When ScZr₄N (C2/c, no. 15) is calculated with r2SCAN, the formation energy is -0.67 eV/atom.
We ran r2SCAN+D4 on HfBi2 (P-3m1) and found that its formation energy is -0.08 eV/atom.
We ran r2SCAN on TiVGeC (P3̄m1, no. 164) and found that its formation energy is -0.71 eV/atom.
When Ac₇Pt₅Tl (Cmcm, no. 63) is calculated with r2SCAN, the formation energy is -1.09 eV/atom.
We ran r2SCAN+rVV10 on Co₂VTe₂ (Pnma, no. 62) and found that its formation energy is -0.13 eV/atom.
When Ba₂Cu₆As₃ (C2/m, no. 12) is calculated with r2SCAN, the formation energy is -0.27 eV/atom.
We ran r2SCAN+rVV10 on YTe₂ (P4/nmm, no. 129) and found that its formation energy is -1.38 eV/atom.
When NaTaO2 (P63/mmc) is calculated with r2SCAN, the formation energy is -2.44 eV/atom.